Computed values

At the r2SCAN+U level, ScZrMoO6 (space group P42nm, no. 102) shows a hole effective mass in the ab plane of 12 m0 and a hole eff. mass (c direction) of 12 m0. According to r2SCAN+rVV10, RbPdVS4 (space group I4/mcm, no. 140) has a hole effective mass in the ab plane of 11 m0 and a hole eff. mass (c direction) of 1.3 m0. At the r2SCAN+U level, MgV2O4 (space group Cm) shows an effective hole mass parallel to a of 3.3 m0 and a hole mass along the b-axis of 6.7 m0. According to r²SCAN, KZrVO5 (space group C2/c) has a hole eff. mass (c direction) of 0.29 m0, a hole mass along the b-axis of 26 m0 and an effective mass of holes normal to the (100) plane of 44 m0. At the r2SCAN+rVV10 level, LiBaNpTe3 (space group Cmcm, no. 63) shows a hole mass along the b-axis of 1.4 m0, an effective hole mass parallel to a of 1.5 m0 and a hole eff. mass (c direction) of 2.0 m0. At the r2SCAN+rVV10 level, Tl4GaBr5 (space group I4/mmm) shows a hole effective mass in the ab plane of 0.43 m0 and a hole eff. mass (c direction) of 3.3 m0. According to r2SCAN+rVV10, Cs4OF2 (space group Pbam, no. 55) has a hole eff. mass (c direction) of 3.3 m0, an effective hole mass parallel to a of 7.1 m0 and a hole mass along the b-axis of 22 m0. According to r2SCAN+U, CuNiTeO6 (space group P42nm) has a hole effective mass in the ab plane of 2.0 m0. According to r²SCAN, KAgBeF5 (space group C2/c, no. 15) has a hole effective mass mh* at 10° from [100] of 4.8 m0, a hole mass along the b-axis of 4.8 m0 and an effective mass of holes at 10° to the ab-plane normal of 8.3 m0. According to r²SCAN, LiAgF4 (space group C2/c, no. 15) has a hole mass along the b-axis of 2.0 m0, an effective mass of holes in a direction inclined at 30° to [101] of 4.0 m0 and an effective mass of holes in a direction inclined at 14° to [10−1] of 4.6 m0. At the r2SCAN+rVV10 level, Cs2CeI4Br2 (space group C2/m, no. 12) shows a hole mass along the b-axis of 0.64 m0, a hole eff. mass (c direction) of 0.87 m0 and an effective mass of holes normal to the (100) plane of 32 m0. According to r2SCAN+rVV10, Sb4S5Cl2 (space group Pnma, no. 62) has a hole eff. mass (c direction) of 0.77 m0, an effective hole mass parallel to a of 1.3 m0 and a hole mass along the b-axis of 2.7 m0. At the r²SCAN level, Li2TlGaO4 (space group I-42m) shows a hole effective mass in the ab plane of 2.0 m0 and a hole eff. mass (c direction) of 1.7 m0. At the r2SCAN+U level, Rb2MoF7 (space group Pmn21) shows a hole eff. mass (c direction) of 12 m0 and an effective hole mass parallel to a of 19 m0. At the r2SCAN+rVV10 level, C16H24Br2O8 (space group P-1, no. 2) shows an effective hole mass along a direction 11 degrees from the crystallographic b axis of 16 m0 and a hole effective mass mh* at 3° from [100] of 32 m0. At the r2SCAN+rVV10 level, Tl2PdBr3Cl (space group Amm2, no. 38) shows an effective hole mass parallel to a of 0.40 m0, a hole eff. mass (c direction) of 0.57 m0 and a hole mass along the b-axis of 0.77 m0.